At the r2SCAN level, gold thallium selenide (AuTlSe2) (I-4m2) shows a formation energy of 0.0 eV/atom.

At the SevenNet-0 (machine-learned potential) level, Hf4CN2 (I4/mmm) shows a formation energy of -1.4 eV/atom.